Computed values

r2SCAN gives Ti3Mn3SiAs2 (P-62m) a shear modulus G of 79.1 GPa, a Young modulus of 196 GPa, a Poisson's ratio of 0.24, a density of 6.11 g/cm^3, a B of 124 GPa and a universal anisotropy factor AU of 0.20.

r²SCAN+rVV10 predicts that WMo3Se8 (P-6m2, no. 187) has an EFG Vzz (W) of -17.5 ×10²¹ V/m² and an asymmetry parameter of the electric field gradient at W of 0.00.